When CsNaCoCl4 in P21/m is calculated with r²SCAN+U+rVV10, the effective electron mass at 3° to the c direction is 23 mₑ.